Computed values

trigonal Te (P3121), As on Te's site by DD-RSH-CAM => distance from the As atom to its nearest neighbour, Te (charge -1) 2.65 Å, displacement of the As atom from the lattice site (charge -1) 0.04 Å
alpha-bismuth(III) telluride, As substitutional on Bi (As_Bi) by DD-RSH-CAM => distance from the As atom to its nearest neighbour, Te (charge 0) 2.74 Å, displacement of the As atom from the lattice site (charge 0) 0.07 Å